Simulation summary

Calculations on InGa5BN7 (R3m) with PBEsol yield a hole effective mass m_h* harmonically averaged over directions of 0.537 m_e.
With PBEsol, we obtain for Sc3Ru2Zn4 (C2/m) an average DOS within approximately ±0.2 eV of the Fermi level of 0.502 states/eV per atom, an arithmetic mean of the Voigt and Reuss shear moduli of 32.18 GPa, a Hill Young's modulus E_H of 87.74 GPa, a ν_VRH of 0.363, a v_L (polycrystal) of 4.696 km s⁻¹ and a transverse wave speed c_T in a polycrystalline solid of 2.177 km s⁻¹.
With r2SCAN-L, we obtain for AgSnBi2Te4 (P2/m) (at 4 GPa) a volume per atom of 29.3 Å³ per atom.
Calculations on BN (P-6m2) (+3% uniaxial strain along [1-100]) with rev-vdW-DF2 yield a strain energy of 19.93 meV atom⁻¹ and a uniaxial normal stress (compression negative) of 23.99 GPa.
With MACE-MPA-0 (machine-learned potential), we obtain for Ga3In4As4Sb3 (R3m) a stiffness matrix element C44 of 18.88 GPa, a ν_VRH of 0.302, an empirical Vickers hardness estimate of 3.324 GPa, a v_L (polycrystal) of 3.818 km s⁻¹, a transverse wave speed c_T in a polycrystalline solid of 2.034 km s⁻¹ and a Debye temperature from elastic constants of 218.4 K.
With AM05, we obtain for Ca3NiN3 (Cmcm) an average DOS within approximately ±0.4 eV of the Fermi level of 0.692 states/eV per atom.
With r2SCAN, we obtain for Hf3SiO8 (I-42m) an average electron effective mass of 1.46 m_e.
With HSE06, we obtain for C4H7BrINTe2 (Cc) (at 6 GPa) a distance from iodine to the furthest atom in its first coordination sphere of 3.097 Å and a volume change of -30.16 %.
With OFR2, we obtain for Nb5W4 (I4/mmm) (-1.5% biaxial strain in the (001) plane, other dimensions held) a computed energy band gap of 0.00 eV.
With HSE06, we obtain for Mg2Ta3O8 (C2/m) (remark: doubtful: a missing or small moment may come from starting with too little spin, or none) a computed energy band gap of 0.00 eV.
With DD-r2SCANH, we obtain for ScPb2TaO6 (P4/mbm) a computed energy band gap of 3.16 eV.
Calculations on Pt5Ni4Cu (P4/mmm) with PBEsol yield a unit-cell edge length a of 2.687 Å, a lattice parameter c of 17.88 Å, a ρ_calc of 16.38 g/cm3 and an average distance from each atom to its closest neighbor of 2.603 Å.